Simulation summary

- Cu in #225, Ni_Cu–F_Cu defect pair, 108-site supercell, 2.09 Å apart, on lattice sites 2.53 Å apart, sharing 4 host neighbours: r2SCAN (remark: this method missed its lab check on indium's pairs in Cu and Ag) binding energy (positive if they attract) -0.114 eV
- amorphous InGaZnO_x (In/Ga/Zn molar ratio 1/3/6), Zn atom (bonded to 4 O; 3.58 Å from the defect) at an O vacancy holding one H (charge -1; as H on metal; the missing O was bonded to 2 Ga and 1 Zn; nearest metals Ga at 1.7 Å, Zn at 1.9 Å, Ga at 2.5 Å, Zn at 3.2 Å and Ga at 3.3 Å): HSE06 on r²SCAN geometries (remark: such values missed their lab check; a learned potential made the glass; it may ionize in a larger cell; metals trap two of the electrons, and in HSE06 such forms are almost never as stable as charge +1) quadrupole coupling C_Q of ⁶⁷Zn -20.1 MHz
- α-cristobalite SiO₂(101) with OSiMe3 and OH coverages of 2.4 and 2.4 nm⁻², N atom (in a molecule with no bond to the surface; bonded to 2 C and Mo; one of 2 alike) of intact adsorbed Mo(NtBu)2(NMe2)2, coverage 0.61 per nm²: HSE06 ΔSCF on r²SCAN+rVV10 geometries (remark: its lab check passed, but had no case like this; one of several forms of this termination) core-level N 1s binding energy (from the vacuum level of the adsorbate-free surface, calibrated to one measured line) 402.28 eV
- aqueous reaction Si(OH)F₂-OH + H₂PO₄⁻ (Si–O bond scission), 3 further explicit waters, etchant at 1 mol/L, associative path: LC-ωPBE-D3(BJ)/SMD//B3LYP-D4 (remark: this method missed its lab check) Gibbs energy barrier at 25 °C (largest rise from the reactants or any minimum reached first) 41.4 kJ/mol, log10 of the Eyring rate per bond in s⁻¹ (25 °C, 1 mol/L of etchant) 5.5
- gas-phase ion-pair formation e⁻ + CrCpF → CrCp⁺ + F⁻ + e⁻: B2GP-PLYP-D3(BJ)//ωB97X-D3(BJ) (remark: not checked against measurements) thermochemical threshold energy at 0 K 8.56 eV
- Si–N bond-breaking reaction in the etching of SiCN by aqueous HF₂⁻ with NH₄⁺, modeled by the Si(CH₃)(NH₂)₂-NHSiH₃ cluster, 3 further explicit waters, etchant at 1 mol/L, its parts already together, associative path: LC-ωPBE-D3(BJ)/SMD//B3LYP-D4 (remark: this method missed its lab check) Gibbs energy of the product complex relative to the separated reactants (25 °C) -40.5 kJ/mol
- ScAl in Pm-3m, dissolved Si, rich limits set by the pure elements or spontaneous vacancies, ignoring other compounds: optB86b-vdW on r²SCAN geometries (remark: the same calculation in r2SCAN missed its lab check; may not be converged with the cell's size; this route is in doubt) equilibrium activation energy of diffusion by Sc vacancies, from its most stable site (Sc-rich) 4.32 eV, equilibrium activation energy of diffusion by Sc vacancies, from its most stable site (Al-rich) 1.46 eV
- reaction Al(CH3)3* → Al(CH3)2* + CH3* on Ru(10-15) precovered with 2.4 Me-amd per nm², 1.69 nm² cell, Me-amd: N,N'-dimethylacetamidinate: optB88-vdW//rev-vdW-DF2 (remark: the same calculation in rev-vdW-DF2 missed its lab check on clean surfaces' barriers; the barrier may be far too high, as the path may not begin at the reactant's lowest pose; any barrier to entering the layer is left out) energy of the transition state relative to the gas-phase reactant -1.34 eV
- amorphous InGaZnO_x (In/Ga/Zn molar ratio 1/4/1), O atom (bonded to 3 Ga; 2.84 Å from the defect) at interstitial H (charge +1; as a hydroxyl; nearest metals Ga at 2.4 Å, Zn at 2.5 Å, In at 2.6 Å, In at 2.8 Å and Zn at 3.4 Å): r2SCAN (remark: not checked against measurements; a learned potential made the glass; without the cell's charged background, about 0.2 eV higher per unit of positive charge; with the core hole its sign may differ) initial-state O 1s binding-energy shift (relative to its element's mean in the defect-free film) 0.26 eV, initial-state O 1s binding-energy shift (relative to the same atom without the defect) 0.13 eV
- clean monoclinic HfO₂(001) surface, Si atom (in H7NSi3; bonded to 2 H and N, and to O of the surface; one of 2 alike) of reacted trisilylamine (split into H8NSi3 (on Hf and O) and H (on Hf)), coverage 0.95 per nm²: HSE06 ΔSCF on r²SCAN+rVV10 geometries (remark: not checked against measurements; the surface is metastable, as it has a lower form; other products may be lower) core-level Si 2p3/2 binding-energy shift (relative to Si bonded to 3 H and N in gaseous SiH3(NSi2H6)) -0.13 eV
- gaseous ZnCl(OMe), name: chloro(methoxo)zinc: G0W0@ωB97X-D3(BJ)//ωB97X-D3(BJ) (remark: not checked against measurements) binding energy of occupied level 2 (counted from the highest, with levels of like energy grouped) 10.9 eV, binding energy of occupied level 3 (counted from the highest, with levels of like energy grouped) 11.9 eV, binding energy of occupied level 4 (counted from the highest, with levels of like energy grouped) 13.3 eV, binding energy of occupied level 5 (counted from the highest, with levels of like energy grouped) 14.7 eV, binding energy of occupied level 6 (counted from the highest, with levels of like energy grouped) 15.4 eV, binding energy of occupied level 7 (counted from the highest, with levels of like energy grouped) 15.6 eV
- reaction MoO2(acac)2* + H* → MoO2(acac)* + Hacac* on Mo(321), Hacac: acetylacetone (enol), acac: acetylacetonate: harmonic transition-state theory on r²SCAN+rVV10//rev-vdW-DF2 (remark: the same calculation in rev-vdW-DF2 missed its lab check on barriers; a lower path, on which other bonds change too, may exist; the barrier may be far too high, as the path may not begin at the reactant's lowest pose; only an estimate, as no saddle converged) log10 of the forward rate constant in s⁻¹ (200 °C, per site at unit coverages) -10.8, log10 of the forward rate constant in s⁻¹ (300 °C, per site at unit coverages) -6.5, log10 of the forward rate constant in s⁻¹ (400 °C, per site at unit coverages) -3.6, log10 of the backward rate constant in s⁻¹ (300 °C, per site at unit coverages) -11.7